DFT results

Q: What does DFT (r2SCAN) give for Ta2Ni21B6 in Fm-3m?
A: The wavelength (dip in reflectance) is 690 nm and the reflectance (dip in reflectance) is 53 %.

Q: What does GW (G0W0@r²SCAN) give for MgCdZn2O4 in I-42m?
A: The calculated least direct gap is 2.87 eV, the quasiparticle weight at valence top is 0.75, the quasiparticle weight at conduction bottom is 0.81, the calculated band gap with spin-orbit coupling is 2.87 eV and the calculated least direct gap with spin-orbit coupling is 2.87 eV.

Q: What does DFT (r2SCAN) give for triclinic Ti5Na8O14 in P-1?
A: The mean Bader basin volume (Na) is 8.1 Å³, the mean Bader basin volume (Ti) is 7.1 Å³ and the mean Bader basin volume (O) is 15.3 Å³.

Task: estimate the r²SCAN + spin-orbit coupling result for SiH2Br2 in Fdd2.
Answer: valence spin splitting 0.00 meV, valence spin splitting coefficient α 0.08 eV Å and conduction spin splitting 16 meV

Q: What does DFT (r2SCAN) give for monoclinic Cs2HPO4·2H2O in P2_1/c?
A: The mean Bader charge (Cs) is 0.91 e, the mean Bader charge (H) is 0.63 e, the mean Bader charge (P) is 3.85 e and the mean Bader charge (O) is -1.47 e.

Task: estimate the r²SCAN shifted to the HSE06 gap result for orthorhombic AgK3Ge4 in Pmmn.
Answer: refractive index at 589 nm (along a) 4.02, refractive index at 589 nm (along b) 3.37 and refractive index at 589 nm (along c) 4.77

Task: estimate the DFT (r2SCAN) result for tetragonal Ga2ScSr in P4/mmm.
Answer: permittivity at 633 nm (ε1) -3.1 and permittivity at 633 nm (ε2) 22

Task: estimate the DFT (r2SCAN) result for monoclinic Hf4NS5 in C2/m.
Answer: mean Bader charge (Hf) 2.01 e, mean Bader charge (N) -2.06 e and mean Bader charge (S) -1.20 e